Simulation summary

| compound | space group | case | functional | result |
|---|---|---|---|---|
| (110) Heusler AlHfPd₂ surface | - | - | RPBE | energy of hydrogen adsorption with the revised Perdew–Burke–Ernzerhof (RPBE) functional -0.29 eV; ΔE_CO* (RPBE) -1.63 eV; relative adsorption energy E_ad(H) − E_ad(CO) at the RPBE level 1.34 eV |
| (10-10) Pd₂As surface | #189 | - | RPBE | energy of hydrogen adsorption with the revised Perdew–Burke–Ernzerhof (RPBE) functional -0.01 eV; energy of sulfur adsorption with the revised Perdew–Burke–Ernzerhof (RPBE) functional -0.59 eV; RPBE adsorption energy of H relative to that of S 0.58 eV |
| (100) InNi₄Tm surface | #216 | - | RPBE | energy of hydrogen adsorption with the revised Perdew–Burke–Ernzerhof (RPBE) functional -0.49 eV; energy of nitrogen adsorption with the revised Perdew–Burke–Ernzerhof (RPBE) functional -0.09 eV; RPBE adsorption energy of H relative to that of N -0.40 eV |
| Zr2As | I4/mmm | (112) surface | RPBE | energy of hydrogen adsorption with the revised Perdew–Burke–Ernzerhof (RPBE) functional -0.98 eV |
| Ba2PdAu | P21/m | (001) surface | RPBE | energy of hydrogen adsorption with the revised Perdew–Burke–Ernzerhof (RPBE) functional -0.22 eV |
| (001) Sn₂Ni₂Sm surface | #129 | - | RPBE | energy of hydrogen adsorption with the revised Perdew–Burke–Ernzerhof (RPBE) functional -0.03 eV; energy of nitrogen adsorption with the revised Perdew–Burke–Ernzerhof (RPBE) functional 0.03 eV; RPBE adsorption energy of H relative to that of N -0.06 eV |
| (11-21) AlPtHf surface | #189 | - | RPBE | energy of hydrogen adsorption with the revised Perdew–Burke–Ernzerhof (RPBE) functional -0.70 eV; ΔE_CO* (RPBE) -1.51 eV; relative adsorption energy E_ad(H) − E_ad(CO) at the RPBE level 0.80 eV |
| fluorite-type CoSi2 | Fm-3m | (111) surface | RPBE | energy of hydrogen adsorption with the revised Perdew–Burke–Ernzerhof (RPBE) functional -0.38 eV; energy of nitrogen adsorption with the revised Perdew–Burke–Ernzerhof (RPBE) functional 0.75 eV; RPBE adsorption energy of H relative to that of N -1.13 eV |
| (31-2) Mo₂NbHf₂C₄ surface | #12 | - | RPBE | energy of hydrogen adsorption with the revised Perdew–Burke–Ernzerhof (RPBE) functional -0.59 eV; energy of nitrogen adsorption with the revised Perdew–Burke–Ernzerhof (RPBE) functional -0.99 eV; RPBE adsorption energy of H relative to that of N 0.39 eV |
| (001) V₆PbS₈ surface | #1 | - | RPBE | energy of hydrogen adsorption with the revised Perdew–Burke–Ernzerhof (RPBE) functional -0.88 eV |
| (100) RhNdGe₃ surface | #107 | - | RPBE | energy of hydrogen adsorption with the revised Perdew–Burke–Ernzerhof (RPBE) functional -0.08 eV; ΔE_CH₃* (RPBE) 0.92 eV; relative adsorption energy E_ad(H) − E_ad(CH₃) at the RPBE level -1.00 eV |
| Ti4NbTe4 | I4/m | (110) surface | RPBE | energy of hydrogen adsorption with the revised Perdew–Burke–Ernzerhof (RPBE) functional -0.02 eV |
| ReAl | P4/nmm | (001) surface | RPBE | energy of hydrogen adsorption with the revised Perdew–Burke–Ernzerhof (RPBE) functional -0.67 eV; ΔE_CH₃* (RPBE) -0.21 eV; relative adsorption energy E_ad(H) − E_ad(CH₃) at the RPBE level -0.46 eV |
| (010) Pd₂Th surface | #63 | - | RPBE | energy of hydrogen adsorption with the revised Perdew–Burke–Ernzerhof (RPBE) functional -0.23 eV; ΔE_CO* (RPBE) -0.97 eV; relative adsorption energy E_ad(H) − E_ad(CO) at the RPBE level 0.74 eV |
| Er2FeSi2 | C2/m | (20-1) surface | RPBE | energy of hydrogen adsorption with the revised Perdew–Burke–Ernzerhof (RPBE) functional -0.30 eV; ΔE_CH₃* (RPBE) 0.47 eV; relative adsorption energy E_ad(H) − E_ad(CH₃) at the RPBE level -0.77 eV |
| U3Fe4Ge4 | Immm | (121) surface | RPBE | energy of hydrogen adsorption with the revised Perdew–Burke–Ernzerhof (RPBE) functional -0.34 eV; ΔE_CO* (RPBE) -1.50 eV; relative adsorption energy E_ad(H) − E_ad(CO) at the RPBE level 1.15 eV |
| Nb4N5 | I4/m | (001) surface | RPBE | energy of hydrogen adsorption with the revised Perdew–Burke–Ernzerhof (RPBE) functional 0.02 eV |
| (001) Pd₂Ti surface | #139 | - | RPBE | energy of hydrogen adsorption with the revised Perdew–Burke–Ernzerhof (RPBE) functional -0.16 eV; ΔE_CO* (RPBE) -0.86 eV; relative adsorption energy E_ad(H) − E_ad(CO) at the RPBE level 0.70 eV |
| (107) Cu₄La₃Ge₄ surface | #71 | - | RPBE | energy of hydrogen adsorption with the revised Perdew–Burke–Ernzerhof (RPBE) functional -0.73 eV |
| MgCu4In | F-43m | (100) surface | RPBE | energy of hydrogen adsorption with the revised Perdew–Burke–Ernzerhof (RPBE) functional -0.18 eV; ΔE_CH₃* (RPBE) 0.98 eV; relative adsorption energy E_ad(H) − E_ad(CH₃) at the RPBE level -1.17 eV |